Compound, Symmetry, Theory, Mixing energy relative to Ta3Cd2 and Nb3Cd2 in the I4/mmm structure [meV per atom]
TaNb2Cd2, I4/mmm, PET-MAD-S 1.6 (machine-learned potential), -7.038